DFT results

Formula, Symmetry, Case, Method, Calculated E_gap [eV]
BeO36Pt17, #164, -, optB86b-vdW, 0.0
As4Ca3Pd4, #71, -, r²SCAN, 0.0
Al7InLa7O24Sc, #1, -, r2SCANh, 5.2
Br3CdIn, #62, -, G0W0 with spin-orbit coupling, 3.5
K2PdS2, #71, -, r2SCAN+rVV10, 1.3
Al4In2O9, #165, -, HSE, 5.1
spinel Cr2HgO4, -, -, HSE, 2.4
ScInO3, R-3, -, r2SCANh, 4.8
AsCu3, #194, -, r²SCAN, 0.0
Cs2CaBr4, I4/mmm, -, HSE, 5.6
Cs4O3Zn, #14, -, HSE, 3.1
NaSrP, P-62m, -, r²SCAN, 1.8
Ca3Nb2O8, #88, start: r²SCAN, GW (G₀W₀@r2SCAN), 5.9
pyrochlore In2O7Pt2, -, -, HSE, 3.8
ordered Mg0.4375Hg0.5625O, #12, without spin polarization, B3LYP, 3.0
Al7CrW12O48, P1, -, HSE, 5.0